Crystal & Symmetry & Theory & Result \\
\hline
La$_8$SiBi$_5$ & I$\bar{4}$, no. 82 & r2SCAN & lattice constant a 9.762 Å; lattice constant c 9.860 Å \\
Zn$_2$SSe & Pmn2$_1$, no. 31 & PBEsol & volume 21 Å³/atom \\